Computed values

Cu2 Ru3 Ta1 Ti4 (space group Cm), neutral Cu-on-Ru antisite defect (CuRu) (site 1 of 3), 30-atom cell, chemical potentials of the pure elements by SG4 (remark: doubtful: it includes the strain energy of another functional's geometry) -> formation energy 1.0 eV